DFT results

formula	symmetry	system	functional	remark	thermopower at room temperature for a doping level of 1e+18 cm⁻³ [μV/K]	thermopower at room temperature for a doping level of 1e+19 cm⁻³ [μV/K]	thermopower at room temperature for a doping level of 1e+20 cm⁻³ [μV/K]	thermopower at room temperature for a doping level of 1e+21 cm⁻³ [μV/K]
La3NbO7	Pnma	positive charge carriers (holes)	r2SCAN + spin-orbit coupling	-	650	452	257	86
ordered CdTe0.5S0.5	R3m	positive charge carriers (holes)	r2SCAN + spin-orbit coupling	The undoped crystal's own electrons and holes change the coefficient by 10 μV/K or more up to 10¹⁹ per cm³ at 600 K and up to 10¹⁹ at 900 K, and the second set's often at heavier doping and lower temperature too. Those values, of which some even have their sign reversed, hang on the gap, and on giving electrons and holes the same relaxation time. r2SCAN usually makes a gap too narrow. HSE06 gives these bands a gap of 0.59 eV	393	214	81	21
ordered Mg0.5Hg0.5Se0.5S0.5	R3m	positive charge carriers (holes)	r2SCAN + spin-orbit coupling	The undoped crystal's own electrons and holes change the coefficient by 10 μV/K or more up to 10¹⁸ per cm³ at 900 K, and the second set's often at heavier doping and lower temperature too. Those values hang on the gap, and on giving electrons and holes the same relaxation time. r2SCAN usually makes a gap too narrow. HSE06 gives these bands a gap of 1.12 eV	456	267	125	52
Sr6HfO8	Fm-3m	conduction electrons	HSE06 + spin-orbit coupling	-	-401	-210	-68	-44
BaSi2O2N2	Pbcn	electrons	HSE06 + spin-orbit coupling	-	-523	-325	-136	-18
BiInSe2	R3m	conduction electrons	HSE06 + spin-orbit coupling	-	-289	-116	-62	-35
Ba2Ge5Si3O18	P-6	holes	HSE06 + spin-orbit coupling	-	702	503	305	108
tellurium trioxide (TeO3)	Pnma	conduction electrons	r2SCAN + spin-orbit coupling	-	-435	-242	-88	-23
C20H12FeN8Pt	P-1	positive charge carriers (holes)	r2SCAN + spin-orbit coupling	-	633	436	244	95
Ca2(CN2)F2	P-3m1	electrons	HSE06 + spin-orbit coupling	-	-448	-254	-96	-19
Sr3Ga2P4	C2/c	positive charge carriers (holes)	HSE06 + spin-orbit coupling	-	394	206	71	27
cesium hexafluoroplatinate(IV) (Cs2PtF6)	P-3m1	positive charge carriers (holes)	r2SCAN + spin-orbit coupling	The holes are so heavy that they may hop rather than move in bands, which the calculation assumes	804	606	406	202